magnesium orthogermanate (Fd3̄m, No. 227), substitutional platinum impurity at the germanium site, 1 in 8 | PBEsol+SOC | total spin magnetic moment of the cell 2.017 μB | maximum site-projected spin moment 1.016 μB | largest absolute orbital contribution to an atom's magnetic moment 0.193 μB
Sc2SiSe (Cmcm), (110) surface, 7.6 Å film | DFT (r2SCAN) | vacuum work function 2.68 eV